Task: estimate the r2SCAN result for half-Heusler HfRhSb in F-43m.
Answer: nearest neighbours (Hf–Rh) 2.71 Å and nearest neighbours (Rh–Sb) 2.71 Å

Q: What does r²SCAN+rVV10 give for SrAuBi in P-6m2?
A: The nearest neighbours (Au–Bi) is 2.76 Å and the nearest neighbours (Sr–Au) is 3.58 Å.

Task: estimate the r²SCAN+rVV10 result for Ba2YPuS6 in P21/c.
Answer: nearest neighbours (Pu–S) 2.58 Å, nearest neighbours (Y–S) 2.68 Å and nearest neighbours (Ba–S) 3.14 Å

Q: What does r²SCAN+rVV10 give for K2Ag2TiTe4 in C222?
A: The nearest neighbours (Ti–Te) is 2.65 Å, the nearest neighbours (Ag–Te) is 2.77 Å and the nearest neighbours (K–Te) is 3.65 Å.

Q: What does r2SCAN give for PdCu6Ge in P-6m2?
A: The nearest neighbours (Cu–Cu) is 2.54 Å, the nearest neighbours (Cu–Ge) is 2.60 Å and the nearest neighbours (Pd–Cu) is 2.60 Å.

Q: What does r2SCAN give for PdCu2Sn4 in R-3m?
A: The nearest neighbours (Pd–Cu) is 2.62 Å, the nearest neighbours (Cu–Sn) is 2.65 Å and the nearest neighbours (Pd–Sn) is 2.77 Å.

Q: What does r2SCAN give for UCo3 in R-3m?
A: The nearest neighbours (Co–Co) is 2.38 Å and the nearest neighbours (U–Co) is 2.76 Å.

Task: estimate the r2SCAN result for Y2PtSe in Cmcm.
Answer: nearest neighbours (Y–Pt) 2.90 Å and nearest neighbours (Y–Se) 2.91 Å

Task: estimate the r2SCAN result for Ba2Pt4GaSb3 in P-4m2.
Answer: nearest neighbours (Pt–Ga) 2.65 Å, nearest neighbours (Pt–Sb) 2.65 Å and nearest neighbours (Ba–Ga) 3.54 Å

Task: estimate the r2SCAN result for ZrTi2H4 in Fd-3m.
Answer: nearest neighbours (Ti–H) 1.89 Å and nearest neighbours (Zr–H) 2.03 Å

Q: What does r²SCAN+rVV10 give for KDySiSe4 in P21?
A: The nearest neighbours (Si–Se) is 2.24 Å, the nearest neighbours (Dy–Se) is 2.90 Å and the nearest neighbours (K–Se) is 3.28 Å.

Q: What does r2SCAN give for Mg5TiAu6 in Immm?
A: The nearest neighbours (Ti–Au) is 2.76 Å and the nearest neighbours (Mg–Au) is 2.79 Å.

Q: What does r2SCAN give for LiAgPd2F8 in Cmmm?
A: The nearest neighbours (Pd–F) is 1.94 Å, the nearest neighbours (Li–F) is 2.09 Å and the nearest neighbours (Ag–F) is 2.29 Å.

Q: What does r2SCAN give for Y2Ni4AlGe3 in P-4m2?
A: The nearest neighbours (Ni–Ge) is 2.33 Å, the nearest neighbours (Ni–Al) is 2.39 Å and the nearest neighbours (Y–Ge) is 3.06 Å.

Q: What does r²SCAN+rVV10 give for BaPt2SnBi in P21/m?
A: The nearest neighbours (Pt–Sn) is 2.68 Å, the nearest neighbours (Pt–Bi) is 2.81 Å and the nearest neighbours (Ba–Pt) is 3.18 Å.

Task: estimate the r²SCAN+U result for ZnNi2O4 in I41/amd.
Answer: nearest neighbours (Ni–O) 1.89 Å and nearest neighbours (Zn–O) 1.95 Å

Task: estimate the r2SCAN result for SrMg5Ge3 in Cmcm.
Answer: nearest neighbours (Mg–Ge) 2.67 Å, nearest neighbours (Mg–Mg) 2.85 Å and nearest neighbours (Sr–Ge) 3.34 Å

Q: What does r2SCAN give for Ta2Mo3 in P4/mmm?
A: The nearest neighbours (Mo–Mo) is 2.74 Å and the nearest neighbours (Ta–Mo) is 2.77 Å.

Q: What does r2SCAN give for Ba5Pt2Au in Cmcm?
A: The nearest neighbours (Ba–Pt) is 3.06 Å and the nearest neighbours (Ba–Au) is 3.24 Å.

Q: What does r²SCAN+rVV10 give for Ba2MnPuS5 in Cmc21?
A: The nearest neighbours (Mn–S) is 2.31 Å, the nearest neighbours (Pu–S) is 2.61 Å and the nearest neighbours (Ba–S) is 3.07 Å.

Task: estimate the r2SCAN result for Mg5Rh4Au in P4/mmm.
Answer: nearest neighbours (Mg–Rh) 2.64 Å and nearest neighbours (Mg–Au) 2.80 Å

Task: estimate the r2SCAN result for BiCuZrS4 in Imma.
Answer: nearest neighbours (Cu–S) 2.31 Å, nearest neighbours (Zr–S) 2.56 Å and nearest neighbours (Bi–S) 2.77 Å

Q: What does r2SCAN give for Zr2Mn3Al in C2/m?
A: The nearest neighbours (Mn–Mn) is 2.59 Å, the nearest neighbours (Mn–Al) is 2.62 Å and the nearest neighbours (Zr–Mn) is 3.02 Å.

Q: What does r2SCAN give for BaSnF4 in Amm2?
A: The nearest neighbours (Sn–F) is 2.21 Å and the nearest neighbours (Ba–F) is 2.69 Å.

Task: estimate the r2SCAN result for ScPaTiO6 in P-31c.
Answer: nearest neighbours (Ti–O) 1.97 Å, nearest neighbours (Sc–O) 2.09 Å and nearest neighbours (Pa–O) 2.20 Å

Task: estimate the r2SCAN result for SrCaGa3 in Cmcm.
Answer: nearest neighbours (Ga–Ga) 2.48 Å, nearest neighbours (Ca–Ga) 3.18 Å and nearest neighbours (Sr–Ga) 3.41 Å

Task: estimate the r²SCAN+U+rVV10 result for C2H20CuLi2N6O22P6 in P-1.
Answer: nearest neighbours (O–H) 0.97 Å, nearest neighbours (N–H) 1.01 Å, nearest neighbours (C–N) 1.33 Å, nearest neighbours (P–O) 1.48 Å, nearest neighbours (Li–O) 1.87 Å and nearest neighbours (Cu–O) 1.93 Å

Task: estimate the r²SCAN+U result for BaCu(PO4)Cl in P212121.
Answer: nearest neighbours (P–O) 1.54 Å, nearest neighbours (Cu–O) 1.96 Å, nearest neighbours (Ba–O) 2.67 Å and nearest neighbours (Cu–Cl) 2.68 Å

Q: What does r2SCAN give for TiCuSi2 in I4/mmm?
A: The nearest neighbours (Cu–Si) is 2.38 Å, the nearest neighbours (Si–Si) is 2.55 Å and the nearest neighbours (Ti–Si) is 2.63 Å.

Task: estimate the r2SCAN result for CeU3Np2S6 in C2/m.
Answer: nearest neighbours (U–S) 2.78 Å, nearest neighbours (Np–S) 2.82 Å and nearest neighbours (Ce–S) 2.85 Å

Q: What does r2SCAN give for AgZn3Al4 in C2/m?
A: The nearest neighbours (Zn–Al) is 2.73 Å, the nearest neighbours (Ag–Zn) is 2.75 Å and the nearest neighbours (Al–Al) is 2.75 Å.

Q: What does r2SCAN give for Yb2Cu(SO4)2(TeO3)2 in P-1?
A: The nearest neighbours (S–O) is 1.46 Å, the nearest neighbours (Te–O) is 1.88 Å, the nearest neighbours (Cu–O) is 1.95 Å and the nearest neighbours (Yb–O) is 2.23 Å.